Computed values

| formula | symmetry | functional | reflectance (450 nm) [%] | reflectance (550 nm) [%] | reflectance (633 nm) [%] | reflectance (650 nm) [%] |
|---|---|---|---|---|---|---|
| Nb2Pd4Au3 | #12 | DFT (r2SCAN) | 54 | 53 | 54 | 54 |
| Mg3Ni2PtIn3 | #189 | DFT (r2SCAN) | 57 | 55 | 55 | 55 |